| compound | symmetry | case | theory | result |
|---|---|---|---|---|
| rhombohedral ZnInAsSe | R3m, no. 160 | +1% (0001) biaxial strain | MACE-MPA-0 (machine-learned potential) | volume 27.2 Å³ per atom |
| orthorhombic Ti₄ZnCoN₂ | Amm2, no. 38 | -1.2% (010) biaxial strain | BEEF-vdW | density of states within about 0.2 eV of the Fermi level 0.593 states/eV per atom |
| rhombohedral SnIn₂S₂Te₂ | R3m, no. 160 | - | HSE | calculated band gap 0.00 eV |
| TiTaSb | I4/mmm | +1.8% shear strain between [001] and [110] | HSE | calculated band gap 0.00 eV |